GaAl2BN4 (space group P3m1) was studied in PET-OMAD-S (machine-learned potential), where its heat of formation equals -0.98 eV/atom.
Within r2SCAN+rVV10, PdPt<sub>5</sub>Fe<sub>2</sub> (space group I4/mmm) (remark: not the ground state) is found to have a heat of formation of -0.27 eV/atom.